1. α-GaN, Fe(Ga)–S(N), charge +1, spin 5/2, about C3v symmetry, nucleus: Ga with 4 N at 1.94 to 1.98 Å, 4.77 Å from the atom with the most spin: PBEsol on HSE06 geometries (remark: the isotropic part lacks core polarization) isotropic ⁶⁹Ga hyperfine coupling a 5.95 MHz, axial ⁶⁹Ga hyperfine coupling b (A∥ = a + 2b) 0.76 MHz